DFT results

rock-salt SiC (Fm-3m)
functional: LDA
remark: doubtful: it includes the strain energy of another functional's geometry
energy relative to the P3m1 structure: 720.6 meV/atom